Calculated properties

Compound  Space group  Functional  Calculated energy band gap [eV]
LiSnN  P3m1  vdW-DF-cx  0.81
ordered Rb0.5K0.5BeAs  P-3m1  HSE06  1.56